crystal	space group	case	method	remark	result
monoclinic ZrO2(-111), hydroxylated (4.5 bridging OH per nm²)	-	bis(tert-butylimido)bis(dimethylamido)molybdenum adsorbed, 1.33 nm² surface unit cell, gas-phase pressure of 10 Pa	transition-state theory on HSE06-D3(BJ)//r²SCAN+rVV10	not checked against measurements; includes a rearrangement of the surface	log10(θ) at adsorption-desorption equilibrium for the intact molecule, 250 °C, reactions ignored 0.0
CoSi (cobalt silicide)	P213	interstitial oxygen atom (O_{i}), ground-state configuration, O adjacent to 2 Si and 2 Co, O2 gas as the O reservoir	RPBE on rescaled r²SCAN geometries	not checked against measurements	dissolution energy neglecting zero-point vibrations 1.50 eV; E_sol incl. r2SCAN ZPE 1.57 eV
gas-phase DEA reaction RuF(CO) + e⁻ → Ru(CO)⁻ + F	-	-	B2GP-PLYP-D3(BJ)//ωB97X-D3(BJ)	not checked against measurements; spin-contaminated	thermodynamic energy threshold E_thr at 0 K 3.13 eV
BuPO3H2 adsorbed on hydroxylated monoclinic HfO2(-111), with 2.3 terminal OH and 2.3 bridging OH per nm²	-	coverage 0.76 per nm², reacted: split into C4H10PO3 (on Hf) and H (on O), 1 O-H bond opened	HSE06-D3//r²SCAN+rVV10	not checked against measurements; other products may be lower	reactive adsorption energy from the gas (negative if exothermic) -3.65 eV
a-InGaZnO4 at a low density of 4.75 g/cm³	-	O atom (neighbours In at 2.04 Å (which has 5 O), In at 2.06 Å (4 O), In at 2.14 Å (4 O); 2.99 Å from the defect) at interstitial H (charge -1; as H on metal; nearest metals In at 1.7 Å, In at 3.0 Å, Ga at 3.2 Å, In at 3.3 Å and Zn at 3.6 Å)	LAK on r²SCAN geometries	such values missed their lab check; a learned potential made the glass; usually not the lowest form at this charge	¹⁷O QCC (C_Q) 5.04 MHz; quadrupolar asymmetry parameter ηQ 0.28
amorphous In-Ga oxide (In:Ga = 1:1)	-	H atom (neighbours In at 1.83 Å (which has 5 O); nearest O at 2.53 and 2.68 Å) at interstitial H (charge -1; as H on metal; nearest metals In at 1.8 Å, Ga at 2.3 Å, Ga at 2.9 Å, In at 3.0 Å and Ga at 3.2 Å)	LAK on r²SCAN geometries	such values missed their lab check, which had only other elements; a learned potential made the glass; usually not the lowest form at this charge	²H quadrupolar coupling constant (C_Q) 0.044 MHz; quadrupolar asymmetry parameter ηQ 0.16
Laves phase Mg2Cu3Si	-	-	RPBE + Boltzmann transport	the same calculation in r2SCAN missed its lab check	ρph along the a axis at 673 K 29.8 uOhm cm; phonon-limited electrical resistivity along c at 673 K 13.2 uOhm cm; ρph,avg at 673 K (average over directions) 21.0 uOhm cm
the gas-phase silylation Ni(acac)2 + Si2H6 → Ni(SiH3)(acac) + SiH3OC(CH3)(CHC(CH3)(O))	-	acac: acetylacetonate	transition-state theory with Eckart tunneling on ωB97M-V//ωB97X-D3(BJ)	not checked against measurements; a ground state's spin is unsure	log₁₀ reaction probability per collision (100 °C, high-pressure limit) -18.2; log₁₀ reaction probability per collision (200 °C, high-pressure limit) -15.7; log₁₀ reaction probability per collision (300 °C, high-pressure limit) -14.1; log₁₀ reaction probability per collision (400 °C, high-pressure limit) -12.9
Si40O40N18C10H14 model of amorphous SiOCN with 11 at.% hydrogen	-	reaction Si-O + HF → Si-F + H-O of one molecule with one Si-O bond, local environment of one typical 1.66 Å bond: 2 O, 1 N and 1 C around the attacked Si, 2 Si around the departing O, with a 120° bond angle at the latter	r²SCAN on r²SCAN+rVV10 geometries	the same calculation in r2SCAN+rVV10 missed its lab check on reaction energies; the glass is a bond-switching model; the attacked bond doesn't fully break	energy change on reaction, starting from the free gas and the gas-free glass (negative when favoured) 0.50 eV
electron ionization of gaseous GeF(OH)2 with neutral loss of GeF(OH) to leave OH⁺ and 2 free electrons	-	-	ωB97M-V//ωB97X-D3(BJ)	not checked against measurements	thermodynamic energy threshold E_thr at 0 K 14.86 eV
amorphous SiO2 with a surface OH density of 4.1 nm⁻²	-	band of the wag of SiH2 bonded to I and O (one mode per cell) at the reacting site after the step O-H* + SiH2I2 → O-SiH2I* + HI, 1.5 nm² supercell	rev-vdW-DF2	such values missed their lab check in r2SCAN+rVV10; one small patch, and a learned potential made the glass; the product may have lower forms	harm. freq. 829 cm⁻¹
the reactant complex of the gas-phase abstraction MoO2Br2 + CH3 → MoO2Br + CH3Br	-	doublet	ωB97X-D3(BJ)	-	ΔS(298 K, 1 bar) relative to separated reactants -119.8 J/(mol K); r(Mo–C) for the extra bond linking the two reactants 3.03 Å; Mayer bond order of the extra molybdenum–carbon bond connecting the two reactant fragments 0.21; overall charge on the first reactant's atoms by Hirshfeld (stockholder) partitioning -0.05 e; excess of spin-up over spin-down electrons on the first reactant's atoms 0.14
(100)-oriented HfF4 surface	-	reaction Hf* + F* + H(Me2amd)(g) → Hf(Me2amd)* + HF(g) (Me2amd = N,N'-dimethylacetamidinate) at a top Hf atom (originally bonded to 6 F), surface unit cell of 1.52 nm²	ωB97M-V//r²SCAN+rVV10	not checked against measurements	reaction energy of the ligand's uptake -0.57 eV
polar orthorhombic (Pca21) Hf0.5Zr0.5O2 with Be on 9.38% of the cation sites and compensating vacancies on 4.69% of the O sites	-	0 GPa, Zr15Hf14Be3O61 quasirandom supercell, single configuration	r²SCAN+rVV10	-	V/N_cation 33.21 Å³; average anion off-centring along the polar direction, relative to the fluorite sites 0.182 Å
amorphous indium gallium zinc oxide with an atomic ratio of In:Ga:Zn = 2:1:1	-	O atom (bonded to 4 In; 3.69 Å from the defect) at interstitial H (charge -1; as a hydroxyl; nearest metals In at 2.8 Å, In at 2.8 Å, In at 2.9 Å, In at 3.0 Å and In at 3.1 Å)	HSE06 on r²SCAN geometries	such values missed their lab check; a learned potential made the glass; it may ionize in a larger cell; metals trap two of the electrons, and in HSE06 such forms are almost never as stable as charge +1; includes a lasting rearrangement of the glass	¹⁷O QCC (C_Q) -1.80 MHz
B2 RuAl	Pm-3m	antimony at the aluminum position (Sb_{Al})	DFT (PBEsol)	not checked against measurements	elastic dipole P, with Pij = P δij (positive for expansion of the host) 8.3 eV